DFT results

* Ta (No. 229), one nitrogen atom captured by a single vacancy, vacancies in equilibrium, under 1 bar each of NH3 and H2, if no compound forms: r2SCAN (remark: not checked against measurements; beyond the dilute limit, so only a formal value) log₁₀ c$_{eq}$ (dissolved N atoms per host atom, T = 400 °C) -1.0, log₁₀ c$_{eq}$ (dissolved N atoms per host atom, T = 800 °C) 0.5
* WC (tungsten carbide) (No. 187), interstitial N, N takes a site of C and pushes that atom out, under 1 bar of N2, if no compound forms: r2SCAN (remark: not checked against measurements) log₁₀ c$_{eq}$ (dissolved N atoms per host atom, T = 100 °C) -57.8, log₁₀ c$_{eq}$ (dissolved N atoms per host atom, T = 400 °C) -34.3, log₁₀ c$_{eq}$ (dissolved N atoms per host atom, T = 800 °C) -23.3
* Ag (Fm-3m), N trapped at a vacancy, vacancies in equilibrium, under 1 bar of N2, if no compound forms: PBEsol on rescaled r²SCAN geometries (remark: not checked against measurements; a site further from the vacancy may bind it more) log₁₀ c$_{eq}$ (dissolved N atoms per host atom, T = 100 °C) -53.3, log₁₀ c$_{eq}$ (dissolved N atoms per host atom, T = 400 °C) -31.0, log₁₀ c$_{eq}$ (dissolved N atoms per host atom, T = 800 °C) -20.5
* Os (P63/mmc), interstitial N, under 1 bar of N2, if no compound forms: r²SCAN+rVV10 on rescaled r²SCAN geometries (remark: the same calculation in r2SCAN missed its lab check on heats of solution) log₁₀ c$_{eq}$ (dissolved N atoms per host atom, T = 100 °C) -48.3, log₁₀ c$_{eq}$ (dissolved N atoms per host atom, T = 400 °C) -28.8, log₁₀ c$_{eq}$ (dissolved N atoms per host atom, T = 800 °C) -19.7
* Ti$_{5}$Si$_{3}$ (titanium silicide) (No. 193), interstitial N, under 1 bar each of NH3 and H2, if no compound forms: PBEsol on rescaled r²SCAN geometries (remark: not checked against measurements; beyond the dilute limit, so only a formal value) log₁₀ c$_{eq}$ (dissolved N atoms per host atom, T = 100 °C) 43.1, log₁₀ c$_{eq}$ (dissolved N atoms per host atom, T = 400 °C) 24.1, log₁₀ c$_{eq}$ (dissolved N atoms per host atom, T = 800 °C) 15.5
* NbC (niobium carbide) (No. 225), interstitial N, under 1 bar of N2, if no compound forms: RPBE on rescaled r²SCAN geometries (remark: not checked against measurements; the defect's cell may have distorted, which slightly raises its energy) log₁₀ c$_{eq}$ (dissolved N atoms per host atom, T = 100 °C) -58.3, log₁₀ c$_{eq}$ (dissolved N atoms per host atom, T = 400 °C) -33.7, log₁₀ c$_{eq}$ (dissolved N atoms per host atom, T = 800 °C) -22.3